First-principles data

1. Pb2AlTaO6 (P4/mmm, #123): DFT-LDA ΔEf -2.53 eV atom⁻¹
2. GaAl2BN4 (Pm, #6), at a pressure of 3 GPa: GGA-PBE volume per atom 9.5 Å3/atom